Computed values

CaMg2Bi2 in P-3m1, uniaxial [1-100] strain of -1% | DFT (PBEsol) | average lateral strain 0.275 %
Ti2Nb3CrN6 in P3m1, uniaxial [11-20] strain of -2% | DFT (PBEsol) | average lateral strain 0.630 %
Sr2RuNbO6 in P4/mmm, uniaxial [001] strain of -1% | DFT (PBEsol) | average lateral strain 0.270 %
WVN2 in P6_3/mmc, uniaxial [11-20] strain of +2.4% | DFT (PBE) | average lateral strain -0.445 %
CuP2BiSe6 in P-31c, uniaxial [11-20] strain of +0.75% | PBE+D3(BJ) | average lateral strain -0.259 %
WMo2S4Se2 in P3m1, +0.75% uniaxial strain along [1-100] | rev-vdW-DF2 | average lateral strain -0.180 %
HfZr3CN3 in R3m, +0.5% uniaxial strain along [1-100] | DFT (r2SCAN) | average lateral strain -0.123 %
h-BN in P63/mmc, +0.75% uniaxial strain along [0001] | rev-vdW-DF2 | average lateral strain 0.002 %
Ti4AlN3 in P6_3/mmc, uniaxial [0001] strain of -1.5% | DFT (PBEsol) | average lateral strain 0.345 %
LiMg6GaO8 in P4/mmm, +1% uniaxial strain along [110] | DFT (PBE) | average lateral strain -0.177 %
Hf2IrAgSn2 in R3m, uniaxial [1-100] strain of +1.6% | DFT-LDA | average lateral strain -0.458 %
YLuO3 in R3c, uniaxial [11-20] strain of +0.75% | DFT (PBEsol) | average lateral strain -0.262 %
Nb4CN3 in P-3m1, +1.5% uniaxial strain along [0001] | DFT (PBEsol) | average lateral strain -0.551 %
TlSe-type InTe, uniaxial [110] strain of -0.75% | DFT (PBE) | average lateral strain 0.135 %
GaAlNAs in P3m1, +1.5% uniaxial strain along [0001] | DFT (PBE) | average lateral strain -0.357 %
YbReMnSb2 in P3m1, +1.5% uniaxial strain along [0001] | DFT (PBE) | average lateral strain -0.604 %
RhCo3Ni4Al8 in P4/mmm, uniaxial [001] strain of +2.4% | DFT-LDA | average lateral strain -0.991 %
Li4In2GaAs in R-3m, uniaxial [11-20] strain of -0.8% | DFT (PBEsol) | average lateral strain 0.316 %
CuInO2 in P3m1, uniaxial [0001] strain of +1% | DFT (PBEsol) | average lateral strain -0.269 %
MnFePd3Ni3 in P-4m2, uniaxial [110] strain of +1% | DFT (PBE) | average lateral strain -0.287 %
AuCu2 in I4/mmm, +0.5% uniaxial strain along [110] | DFT (PBEsol) | average lateral strain -0.169 %
Ba2ZrTiO6 in P4/mmm, uniaxial [001] strain of +2% | DFT (r2SCAN) | average lateral strain -0.445 %
MgCdS2 in P3m1, uniaxial [11-20] strain of +3% | DFT (PBE) | average lateral strain -1.072 %
Zr2WSiO8 in R3m, uniaxial [0001] strain of +0.75% | DFT (r2SCAN) | average lateral strain -0.342 %